Computed values

Calculations on the (0 0 1) surface of BiSb (space group Pnma, No. 62) with r2SCAN+D4 yield a workfunction of 4.14 eV.
Calculations on the (1 0 0) surface of half-Heusler RuSbZr with r²SCAN yield a workfunction of 3.60 eV.
With r²SCAN, we obtain for the (110) surface of NaOsSiO5 (space group C2/c) a workfunction of 4.85 eV.
Calculations on the (3 3 1) surface of Heusler Fe₂SiV with r²SCAN yield a workfunction of 4.06 eV.